Simulation summary

DFT-r2SCAN predicts that Nb2Ag2Hg7Pb5S4 in Pm has a magnetic moment of 0.00 μB/atom.
DFT-r2SCAN gives Hf8Ti16TlC16S12 in P-6m2 a volume of 14.7 Å³/atom.
DFT-r2SCAN gives Mg2UN3 in C2/m a volume of 12.3 Å³/atom.
DFT-r2SCAN gives the (112̄) monoclinic Ag₄MgCd₈In₃Se₁₅I surface in Pm, No. 6 a surface energy of 0.36 J/m2.
r2SCAN, Reuss's bound at 300 K predicts that chalcopyrite magnesium silicon arsenide has a Reuss bulk modulus at 300 K by r2SCAN of 63.5 GPa.
the study of doping limits (r2SCAN, against HSE06's band edges) predicts that orthorhombic NaB₁₃C₂ in Imma, No. 74 has a p-type doping limit above the valence-band top of -0.59 eV and a n-type doping limit below the conduction-band bottom of 0.34 eV.
DFT-r2SCAN predicts that Nb6PbTe in Cmcm has a magnetic moment of 0.00 μB/atom.
DFT-r2SCAN gives triclinic Sr₂La₃In₂TaO₁₂ in P1̄, No. 2 a magnetic moment of 0.00 μB/atom.